Simulation summary

r2SCAN+rVV10 gives the (001) monoclinic NbSe$_2$I$_2$ surface (C2/m, no. 12) an E$_{surf}$ of 0.12 J/m².